tetragonal ZnPd$_{3}$Mg$_{2}$ in P4/mmm; MS-B86bl; average DOS within approximately ±0.2 eV of the Fermi level: 0.266 states/eV per atom
ScZrNi4Al2 in P-6m2; GGA-PBEsol; average DOS within approximately ±0.2 eV of the Fermi level: 0.750 states/eV per atom; G$_{H}$: 55.09 GPa; E$_{Hill}$: 146.8 GPa; elastic stiffness c11: 229.0 GPa; elastic stiffness c12: 117.9 GPa; elastic stiffness c13: 103.1 GPa
tetragonal FeCeGe$_{3}$ in I4mm, uniaxial strain ∥ [001]: -2%; rev-vdW-DF2 (remark: doubtful: the average over energy may be far from the value at the Fermi level itself, and can even change the other way); average DOS within approximately ±0.2 eV of the Fermi level: 1.569 states/eV per atom
La2CuZnAl6 in P4mm; LAK (remark: doubtful); average DOS within approximately ±0.2 eV of the Fermi level: 0.238 states/eV per atom
Hf2NbAu in P4/mmm; WC; average DOS within approximately ±0.2 eV of the Fermi level: 0.936 states/eV per atom; average v$_{F}$: 4.165 10⁵ m/s
Lu6AlGaN2 in Fm-3m; LDA; average DOS within approximately ±0.2 eV of the Fermi level: 0.367 states/eV per atom
trigonal Ag$_{2}$LaSrP$_{2}$ in P$\bar{3}$m1; vdW-DF2; average DOS within approximately ±0.2 eV of the Fermi level: 0.373 states/eV per atom
BaNi3O4 in Cmmm; r²SCAN (remark: doubtful: the run may have ended in a false, metastable or unconverged electronic or spin state); average DOS within approximately ±0.2 eV of the Fermi level: 0.443 states/eV per atom; spin polarization near the Fermi level: -99.64 %
tetragonal HfScP$_{2}$ in P4/mmm; BEEF-vdW; average DOS within approximately ±0.2 eV of the Fermi level: 0.337 states/eV per atom; average v$_{F}$: 7.285 10⁵ m/s; G$_{H}$: 78.29 GPa; E$_{Hill}$: 193.7 GPa; elastic stiffness c11: 218.7 GPa; elastic stiffness c12: 110.2 GPa
monoclinic Sn$_{3}$AgLa$_{2}$ in Cm; r2SCAN+SOC; average DOS within approximately ±0.2 eV of the Fermi level: 0.539 states/eV per atom
PdNiGaAl in P4mm; HSE; average DOS within approximately ±0.2 eV of the Fermi level: 0.274 states/eV per atom; average v$_{F}$: 10.00 10⁵ m/s; G$_{H}$: 55.57 GPa; E$_{Hill}$: 149.9 GPa; elastic stiffness c11: 209.2 GPa; elastic stiffness c12: 139.8 GPa
HfNb5 in Cmmm, at 7.5 GPa; LDA; average DOS within approximately ±0.2 eV of the Fermi level: 1.428 states/eV per atom